Relaxed structures from a DFT study of interstitial H in amorphous In-Sn-Zn oxide (In:Sn:Zn = 1:1:1)

They can include metastable forms and reference structures, such as a clean host or a free molecule. Learned potentials proposed many of the starting structures, and made any amorphous part.

A periodic cell (HIn20O90Sn20Zn20, charge -1), relaxed in HSE06:
151
Lattice="12.3879 0 0 0 12.3879 0 0 0 12.3879" pbc="T T T"
Zn 5.106 0.064 0.005
O 12.002 0.891 0.071
Sn 1.545 1.352 0.113
O 3.366 5.541 0.063
In 10.695 6.933 0.15
O 2.987 12.3 0.164
O 2.609 3.038 0.293
O 12.384 3.405 0.295
Sn 1.467 4.815 0.367
O 4.592 10.218 0.385
In 7.416 1.995 0.469
O 7.142 12.346 0.521
O 5.432 7.393 0.845
O 9.608 11.122 0.857
O 9.603 1.779 0.991
O 11.742 8.681 0.993
H 12.032 11.182 1.017
O 0.34 6.324 1.131
Sn 7.398 7.356 1.335
Sn 10.896 0.139 1.664
Sn 1.231 8.271 1.698
O 1.953 10.175 1.692
O 10.257 4.466 1.759
O 4.589 4.237 1.918
O 9.494 7.291 1.937
Zn 4.2 6.258 2.006
Zn 5.097 9.262 2.056
In 7.958 11.136 2.075
O 1.702 1.22 2.153
O 7.439 5.535 2.168
Zn 11.965 3.504 2.268
O 7.139 9.107 2.293
O 4.409 1.063 2.515
O 7.135 2.468 2.473
O 1.411 4.238 2.514
In 3.077 11.831 2.508
Zn 10.712 8.777 2.653
O 2.433 6.986 2.798
In 3.205 2.839 2.919
O 11.328 1.909 2.99
O 9.391 0.092 3.235
In 9.152 2.175 3.245
Zn 6.211 4.323 3.173
Sn 9.207 5.657 3.243
O 11.878 11.656 3.239
O 0.024 8.066 3.427
In 0.551 5.942 3.457
O 4.184 10.243 3.488
O 6.666 11.758 3.494
O 5.051 7.031 3.746
Sn 6.039 1.27 3.752
O 9.672 9.857 3.783
In 0.563 0.954 4.005
O 8.854 3.951 4.173
O 10.963 5.732 4.208
O 5.03 3.02 4.277
Zn 8.088 8.991 4.266
O 8.112 7.056 4.395
O 2.199 12.002 4.499
O 2.096 2.27 4.717
Sn 10.519 11.434 4.755
In 3.265 6.923 4.933
Zn 5.542 10.863 4.912
O 7.706 1.701 4.966
Zn 2.833 10.145 4.982
O 5.071 0.432 5.256
O 6.391 5.026 5.296
O 3.248 4.863 5.367
Sn 6.31 7.103 5.442
In 0.095 8.43 5.51
O 2.091 8.515 5.465
O 6.636 9.304 5.486
O 11.618 0.621 5.614
O 0.788 5.813 5.564
O 11.988 10.377 5.708
Sn 3.256 0.726 5.923
In 8.039 3.566 6.08
Sn 4.86 3.953 6.134
In 1.604 3.775 6.194
O 11.885 3.486 6.265
Sn 11.226 5.403 6.3
Zn 8.03 0.5 6.428
O 4.57 7.365 6.442
O 3.735 11.086 6.443
O 9.358 11.473 6.395
O 11.067 7.478 6.599
O 9.307 5.079 6.687
O 3.655 2.498 6.902
Zn 10.968 1.908 6.952
In 0.312 11.709 7.114
O 1.741 0.823 7.242
O 6.336 3.127 7.252
O 9.08 2.146 7.398
O 6.983 7.293 7.35
Zn 6.93 9.688 7.444
O 6.734 11.839 7.393
O 4.669 5.022 8.014
Zn 8.29 6.071 7.958
O 1.662 10.491 8.136
O 11.343 0.37 8.337
O 1.653 3.742 8.297
O 11.594 5.675 8.326
Zn 5.139 7.5 8.339
Sn 3.603 10.749 8.406
O 5.221 9.595 8.51
O 11.245 9.694 8.504
Sn 11.132 7.673 8.645
In 9.712 11.196 8.569
O 4.16 0.308 8.734
In 2.67 1.902 8.877
O 8.245 9.739 8.899
Sn 6.256 0.303 9.071
Sn 5.832 3.876 9.16
O 7.762 4.556 9.229
O 9.314 7.104 9.214
In 2.875 5.042 9.265
In 8.718 2.463 9.46
Zn 0.591 9.778 9.528
O 8.312 0.297 9.622
O 0.45 7.852 9.633
O 6.568 2.144 9.746
O 3.623 6.882 9.819
Zn 11.915 4.753 9.936
O 3.94 3.345 10.085
O 6.271 7.774 10.225
O 3.431 10.011 10.313
In 11.699 0.778 10.354
O 10.674 2.67 10.356
Sn 8.326 8.382 10.419
O 1.361 1.372 10.465
Zn 1.898 7.293 10.711
O 10.362 11.55 10.652
O 5.799 11.735 10.685
O 1.255 5.261 10.775
In 5.546 9.695 10.836
O 5.797 4.867 11.133
Zn 7.829 5.182 11.115
O 10.267 8.514 11.173
O 0.787 10.659 11.214
Zn 4.943 6.724 11.348
O 10.63 5.236 11.378
Zn 8.34 11.561 11.412
O 8.398 3.386 11.66
O 7.565 9.728 11.676
O 8.23 6.856 11.962
In 11.222 10.211 12.003
Sn 2.585 10.307 12.101
Sn 4.453 3.761 12.231
O 5.413 2.069 12.338
Sn 10.346 3.448 12.312
O 2.208 8.279 12.323

A periodic cell (HIn20O90Sn20Zn20, charge -1), relaxed in r2SCAN:
151
Lattice="12.3879 0 0 0 12.3879 0 0 0 12.3879" pbc="T T T"
O 11.984 0.357 0.116
O 8.674 0.074 0.161
Sn 1.377 1.407 0.225
O 3.474 5.503 0.177
In 10.714 6.7 0.184
Zn 4.962 12.348 0.218
O 2.664 2.993 0.289
O 2.876 12.326 0.253
In 7.433 1.729 0.448
O 0.057 3.211 0.363
Sn 1.556 4.748 0.438
O 4.553 10.242 0.397
O 11.851 8.569 0.787
O 5.406 7.503 0.855
O 0.392 6.248 1.125
Sn 7.43 7.59 1.172
O 10.05 10.528 1.174
O 9.947 2.079 1.29
Sn 10.493 0.109 1.469
O 10.297 4.837 1.478
In 7.856 10.897 1.463
Sn 1.258 8.208 1.647
O 1.785 10.191 1.642
O 6.383 12.365 1.624
O 9.461 7.485 1.878
O 4.715 4.228 2.056
O 7.376 5.777 2.107
Zn 4.336 6.26 2.066
O 1.542 1.259 2.219
Zn 4.997 9.155 2.213
Zn 11.755 3.676 2.251
O 7.161 2.485 2.378
Zn 10.692 8.994 2.395
O 1.422 4.218 2.53
O 7.089 9.211 2.462
In 2.848 11.859 2.532
O 4.14 1.117 2.779
O 2.452 6.955 2.776
O 11.717 12.019 3.038
O 9.161 0.049 3.113
In 3.237 3.063 3.203
Zn 6.461 4.309 3.212
Sn 9.12 5.873 3.219
O 12.353 8.059 3.294
In 9.136 2.255 3.369
Sn 6.04 1.171 3.461
In 0.526 5.934 3.465
O 4.051 10.303 3.487
O 11.176 2.647 3.671
O 5 7.321 3.708
In 0.343 1.321 3.963
O 8.481 4.144 3.989
O 9.934 9.68 4.026
O 10.902 5.732 4.166
Zn 8.161 9.116 4.283
H 0.886 11.254 4.288
O 5.144 2.873 4.429
O 1.731 11.733 4.424
O 6.497 11.937 4.441
O 8.112 7.174 4.456
Sn 10.453 11.519 4.639
O 1.994 2.329 4.809
In 3.175 6.969 4.885
O 7.783 1.757 4.968
Zn 2.753 10.059 5.045
O 3.26 4.835 5.113
Zn 5.356 10.586 5.066
O 6.32 5.153 5.285
In 12.211 8.524 5.348
Sn 6.28 7.212 5.428
O 1.875 8.476 5.424
O 12.055 10.535 5.527
O 11.545 0.666 5.593
O 0.767 5.747 5.565
O 6.703 9.276 5.563
Sn 3.433 1.035 5.95
Zn 7.626 0.103 5.982
In 8.026 3.541 6.082
Sn 4.85 4.094 6.143
In 1.563 3.842 6.325
Sn 11.158 5.407 6.28
O 3.903 10.886 6.342
O 9.254 11.448 6.274
O 11.877 3.511 6.427
O 4.48 7.375 6.41
O 9.194 5.178 6.548
O 11.01 7.472 6.574
Zn 10.928 1.92 6.972
In 0.413 11.833 6.977
O 3.484 2.873 7.054
O 1.838 0.916 7.3
O 6.266 3.135 7.253
O 6.873 7.352 7.424
O 6.582 11.668 7.403
O 9.174 2.404 7.455
Zn 6.906 9.55 7.594
Zn 8.184 6.037 7.912
O 1.72 10.545 8.001
O 4.72 5.153 8.084
O 11.385 0.306 8.285
O 11.489 5.671 8.313
Zn 5.022 7.395 8.336
Sn 3.665 10.755 8.323
In 9.743 11.171 8.348
O 11.241 9.661 8.375
O 1.466 3.845 8.539
O 5.196 9.495 8.611
Sn 11.098 7.643 8.661
O 4.228 0.303 8.802
In 2.617 1.923 9.006
O 9.181 7.226 8.996
Sn 6.305 0.266 9.074
Sn 5.826 3.831 9.176
O 8.405 0.317 9.279
O 7.732 4.571 9.26
Zn 0.635 9.768 9.332
O 8.143 9.905 9.275
In 2.94 5.053 9.355
In 8.761 2.478 9.455
O 0.534 7.849 9.482
Zn 12.239 4.683 9.731
O 6.607 2.099 9.787
O 3.648 6.939 9.878
O 3.959 3.296 10.073
In 11.713 0.562 10.345
O 3.442 10.221 10.309
O 10.662 2.397 10.443
O 6.292 7.795 10.385
Sn 8.332 8.249 10.489
O 10.348 11.341 10.531
O 1.287 1.355 10.564
Zn 1.851 7.319 10.72
O 1.367 5.317 10.875
In 5.481 9.677 10.881
Zn 8.366 11.49 10.869
O 6.225 11.681 10.86
O 10.352 8.26 11.001
O 0.739 10.597 11.092
O 5.777 4.821 11.188
Zn 7.76 5.047 11.203
O 10.861 5.115 11.165
Zn 4.89 6.711 11.444
O 8.411 3.262 11.69
In 11.239 9.985 11.804
O 8.346 6.692 11.921
Sn 2.524 10.344 12.085
Sn 10.4 3.457 12.194
O 7.651 9.354 12.189
O 5.42 1.935 12.343
O 2.307 8.286 12.293
Sn 4.536 3.693 12.379

A periodic cell (HIn20O90Sn20Zn20, charge -1), relaxed in HSE06:
151
Lattice="12.3879 0 0 0 12.3879 0 0 0 12.3879" pbc="T T T"
O 5.457 1.959 0.01
O 11.96 0.367 0.112
Sn 4.534 3.691 0.052
Zn 4.959 12.347 0.137
O 8.614 0.059 0.166
Sn 1.363 1.406 0.203
O 3.469 5.485 0.212
In 10.708 6.696 0.19
O 2.864 12.315 0.223
O 2.657 2.988 0.252
O 4.535 10.228 0.322
O 0.061 3.214 0.365
Sn 1.559 4.74 0.435
In 7.472 1.754 0.482
O 11.852 8.562 0.793
O 5.418 7.518 0.865
O 0.399 6.24 1.113
Sn 7.437 7.602 1.179
O 10.067 10.549 1.159
O 9.893 2.06 1.281
Sn 10.494 0.114 1.48
O 10.305 4.831 1.471
In 7.877 10.909 1.482
Sn 1.258 8.197 1.625
O 1.807 10.167 1.619
O 6.298 12.298 1.629
O 9.461 7.473 1.889
O 4.736 4.232 2.084
O 7.38 5.793 2.111
Zn 4.362 6.288 2.084
Zn 5.011 9.274 2.101
O 1.442 1.185 2.171
Zn 11.773 3.688 2.253
O 7.166 2.401 2.441
Zn 10.692 8.998 2.394
O 1.432 4.232 2.524
O 7.089 9.229 2.452
In 2.776 11.879 2.497
O 4.011 1.194 2.736
O 2.445 6.967 2.767
O 9.129 0.003 3.082
O 11.677 12.021 3.062
Sn 9.111 5.872 3.23
Sn 5.891 1.124 3.322
In 3.258 3.182 3.303
Zn 6.495 4.29 3.26
O 12.365 8.062 3.288
In 9.146 2.229 3.411
In 0.531 5.953 3.45
O 4.089 10.387 3.434
O 11.184 2.613 3.622
O 4.989 7.27 3.752
In 0.332 1.304 3.958
O 8.473 4.142 3.972
O 9.925 9.69 4.019
O 10.911 5.719 4.15
Zn 8.164 9.091 4.288
O 5.208 2.831 4.432
H 0.871 11.245 4.369
O 1.724 11.728 4.412
O 8.091 7.161 4.457
O 6.452 12.113 4.515
Sn 10.434 11.516 4.651
O 1.963 2.335 4.793
In 3.175 6.934 4.886
Zn 2.803 10.068 4.981
O 3.306 4.782 5.055
Zn 5.392 10.643 5.051
O 8.197 1.763 5.183
O 6.33 5.143 5.319
In 12.268 8.551 5.328
Sn 6.263 7.2 5.432
O 1.919 8.485 5.376
O 0.81 5.736 5.535
O 6.68 9.274 5.54
O 12.067 10.55 5.515
O 11.534 0.663 5.601
Sn 3.397 1.024 5.921
Zn 7.661 0.138 6.021
Sn 4.885 4.056 6.148
In 8.105 3.564 6.155
In 1.562 3.831 6.318
Sn 11.179 5.419 6.261
O 3.918 10.854 6.33
O 9.263 11.398 6.291
O 11.882 3.533 6.387
O 4.466 7.311 6.418
O 9.209 5.255 6.521
O 11.088 7.481 6.546
Zn 10.91 1.935 6.961
O 3.485 2.86 7.01
In 0.393 11.844 6.987
O 1.825 0.919 7.296
O 6.3 3.117 7.258
O 6.866 7.368 7.415
O 6.592 11.668 7.409
O 9.296 2.607 7.626
Zn 6.889 9.541 7.587
Zn 8.191 6.059 7.933
O 1.708 10.559 7.988
O 4.719 5.105 8.073
O 11.376 0.286 8.3
O 11.496 5.686 8.291
Zn 5.006 7.377 8.324
Sn 3.651 10.759 8.294
O 11.229 9.655 8.379
In 9.739 11.159 8.365
O 1.484 3.847 8.515
Sn 11.106 7.648 8.621
O 5.167 9.492 8.594
O 4.227 0.286 8.783
In 2.605 1.911 8.992
O 9.199 7.263 9.002
Sn 6.298 0.262 9.064
Sn 5.822 3.807 9.174
O 8.39 0.316 9.275
O 7.68 4.604 9.279
Zn 0.635 9.767 9.325
O 8.136 9.905 9.3
In 2.96 5.014 9.361
In 8.749 2.465 9.542
O 0.512 7.848 9.485
Zn 12.238 4.727 9.734
O 6.598 2.084 9.79
O 3.657 6.897 9.875
O 3.962 3.251 10.028
O 3.407 10.217 10.275
In 11.691 0.555 10.354
O 6.295 7.816 10.402
O 10.635 2.359 10.52
Sn 8.336 8.257 10.513
O 10.339 11.332 10.536
O 1.269 1.344 10.552
Zn 1.856 7.301 10.694
In 5.449 9.677 10.819
O 6.184 11.673 10.831
O 1.389 5.299 10.871
Zn 8.351 11.477 10.866
O 10.33 8.256 11.049
O 0.72 10.582 11.095
O 5.734 4.791 11.21
Zn 7.716 5.053 11.218
O 10.868 5.108 11.181
Zn 4.899 6.7 11.455
O 8.408 3.28 11.709
In 11.228 9.975 11.808
O 8.322 6.695 11.927
Sn 2.508 10.336 12.057
Sn 10.403 3.462 12.219
O 7.682 9.348 12.213
O 2.286 8.287 12.268

A periodic cell (In20O90Sn20Zn20), relaxed in r2SCAN:
150
Lattice="12.3879 0 0 0 12.3879 0 0 0 12.3879" pbc="T T T"
O 5.466 1.96 0.007
Sn 4.566 3.705 0.036
O 12.018 0.376 0.134
O 8.72 0.126 0.214
Sn 1.388 1.439 0.223
In 10.758 6.756 0.197
Zn 4.983 0.016 0.278
O 3.518 5.505 0.282
O 2.878 12.368 0.257
O 2.702 3.007 0.425
O 0.095 3.232 0.378
O 4.575 10.31 0.36
In 7.475 1.77 0.517
Sn 1.571 4.779 0.473
O 11.892 8.61 0.8
O 5.422 7.534 0.906
O 0.436 6.304 1.134
Sn 7.462 7.63 1.181
O 10.1 10.557 1.181
O 9.997 2.117 1.347
Sn 10.537 0.136 1.506
O 10.378 4.871 1.538
In 7.942 10.905 1.519
O 1.814 10.242 1.633
Sn 1.302 8.256 1.672
O 6.44 12.349 1.654
O 9.495 7.512 1.895
O 7.447 5.772 2.042
Zn 4.337 6.254 2.136
Zn 5.018 9.275 2.077
O 1.56 1.323 2.243
O 4.706 4.143 2.205
Zn 11.782 3.621 2.317
Zn 10.736 9.029 2.432
O 7.113 2.497 2.471
O 7.076 9.227 2.475
In 2.839 11.871 2.545
O 1.392 4.25 2.553
O 4.205 1.093 2.663
O 2.468 6.985 2.817
In 3.08 2.906 3.011
O 9.196 0.063 3.139
Zn 6.543 4.384 3.146
O 11.756 11.972 3.052
Sn 9.179 5.874 3.2
O 0.006 8.119 3.321
In 9.167 2.237 3.43
In 0.517 5.984 3.444
Sn 6.065 1.073 3.482
O 4.064 10.289 3.474
O 11.227 2.569 3.725
O 5.017 7.121 3.806
In 0.378 1.196 4.034
O 8.557 4.149 3.982
O 9.837 9.708 3.987
O 10.933 5.774 4.205
Zn 8.112 9.06 4.328
O 8.066 7.103 4.454
O 6.56 11.847 4.453
O 2.099 12.151 4.577
Sn 10.489 11.465 4.665
O 1.979 2.398 4.825
O 7.743 1.764 4.986
O 4.811 2.086 4.96
In 3.171 6.948 4.954
Zn 5.362 10.492 4.974
Zn 2.669 10.328 5.075
O 6.27 4.876 5.199
O 3.304 4.787 5.302
In 0.01 8.497 5.411
O 2.05 8.633 5.418
Sn 6.266 7.064 5.477
O 12.09 10.497 5.535
O 0.84 5.917 5.553
O 6.645 9.197 5.619
O 11.544 0.628 5.651
Sn 3.22 1.016 5.857
Zn 7.651 0.096 5.994
In 8.046 3.558 6.089
Sn 4.848 3.881 6.242
In 1.59 3.949 6.333
Sn 11.167 5.482 6.307
O 3.979 11.438 6.272
O 9.268 11.428 6.3
O 11.923 3.601 6.417
O 4.482 7.326 6.471
O 9.208 5.208 6.552
O 11.073 7.538 6.604
Zn 10.984 1.971 6.953
In 0.364 11.75 7.034
O 3.481 2.666 7.133
O 1.847 0.789 7.356
O 6.34 3.09 7.368
O 6.854 7.18 7.44
O 6.596 11.732 7.44
O 9.239 2.461 7.457
Zn 6.918 9.645 7.576
O 1.83 10.444 7.884
Zn 8.253 6.006 7.989
O 4.711 5.04 8.105
O 11.406 0.347 8.318
O 11.488 5.72 8.348
Sn 3.709 10.908 8.287
Zn 5.04 7.425 8.358
O 11.334 9.74 8.403
In 9.762 11.202 8.374
O 1.516 3.882 8.531
O 5.158 9.554 8.496
Sn 11.133 7.712 8.699
O 4.279 0.378 8.909
In 2.647 1.932 9.026
O 9.197 7.32 8.967
Sn 6.363 0.348 9.105
O 8.143 9.938 9.239
O 8.453 0.373 9.293
Sn 5.873 3.851 9.27
O 7.789 4.583 9.342
Zn 0.773 9.769 9.319
In 2.982 5.06 9.398
In 8.813 2.528 9.461
O 0.598 7.858 9.483
Zn 12.27 4.751 9.759
O 6.675 2.141 9.906
O 3.707 6.941 9.915
O 3.983 3.317 10.183
O 3.464 10.296 10.276
In 11.715 0.6 10.366
O 6.296 7.883 10.376
O 10.678 2.44 10.487
Sn 8.356 8.309 10.489
O 1.298 1.409 10.571
O 10.351 11.369 10.557
Zn 1.902 7.346 10.742
In 5.493 9.759 10.823
O 1.418 5.333 10.908
Zn 8.395 11.573 10.917
O 6.291 11.716 10.865
O 10.406 8.294 10.973
O 0.772 10.635 11.059
O 10.902 5.156 11.21
O 5.811 4.866 11.257
Zn 7.799 5.074 11.291
Zn 4.931 6.765 11.491
O 8.446 3.316 11.796
In 11.28 10.018 11.805
O 8.373 6.756 11.914
Sn 2.546 10.397 12.063
Sn 10.434 3.498 12.243
O 7.71 9.385 12.212
O 2.351 8.338 12.304
